{"compound": "(210)-oriented cubic Y4ON3 surface", "space_group": "Pm-3m", "system": "outermost layer Y2ON, subsurface Y2N2", "method": "DFT (r2SCAN)", "E_vac − EF [eV]": 2.33}